First-principles data

Q: What does DFT-LDA give for Ce-doped tetragonal Hf<sub>0.5</sub>Zr<sub>0.5</sub>O<sub>2</sub> (P42/nmc) with 6.25% of the cation sites substituted (Hf<sub>15</sub>Zr<sub>15</sub>Ce<sub>2</sub>O<sub>64</sub> SQS supercell, one configuration, matched to the polar phase's (111) plane at -2% biaxial strain, own lowest-energy orientation) (remark: the same calculation in r2SCAN+rVV10 missed its lab check; the tetragonal cell is distorted, and is tetragonal only on average)?
A: The energy difference from the polar Pca2_1 film, E − E<sub>film</sub>(Pca2_1) is 11.0 meV per formula unit.

Q: What does optB88-vdW//rev-vdW-DF2 give for dissociation of adsorbed CH<sub>3</sub>C into CH<sub>2</sub>C* and H* on Si-terminated t-WSi<sub>2</sub>(112) (tetragonal) (remark: not checked against measurements; the surface itself rearranges)?
A: The surface reaction energy ΔE, each adsorbate in its own cell is 0.17 eV.